Calculated properties

Within DFT (r2SCAN), germanium (space group Fd-3m) substitutionally doped with beryllium to 6.8×10²⁰ atoms/cm³ (1.56 atomic percent) (non-SOC calculation, ordered array of neutral impurities, host at its undoped r2SCAN lattice constants, conduction band edge defined at L) (remark: not checked against measurements) is found to have a number of mobile holes per impurity atom of 2.